Crystal  System  Method  Remark  net Mo growth per cycle at 100 °C [atoms/nm²]
Mo thermal ALD on Mo(110) with MoCl₄ as the precursor and N₂H₄ as the co-reactant  doses: 10 Pa for 2 s then 100 Pa for 10 s, with 5 s purges  a mean-field microkinetic model on rev-vdW-DF2 (worse than guessing on published processes)  this model missed its lab check; saturation is unsure, as dense layers rebuild the surface; no growth of Mo, with solid MoN favoured; that may be false, as this functional puts deposition too far uphill; not yet steady  0.00